Calculated properties

According to RPBE//r2SCAN+rVV10, the etch step *HfF5 + HF(g) → *HfF5-F + H (on 1 O) (HF splitting its H-F bond) on a-HfO2 with an areal fluorine density of 6.7×10¹⁴ cm⁻² (at a site where one Hf atom starts bonded to F at 1.89, F at 2.06, F at 2.09, F at 2.15, F at 2.16, O at 1.96 Å, 1.19 nm² cell) (remark: not checked against measurements; an adsorbed atom ends beneath the surface; one patch of a glass that a learned potential made; one site of one small amorphous model; the surface is metastable, as it has a lower form) has an overall reaction energy of the same dissociative step from non-interacting reactants to the most stable final state found (which may not be bonded as written) of -0.21 eV.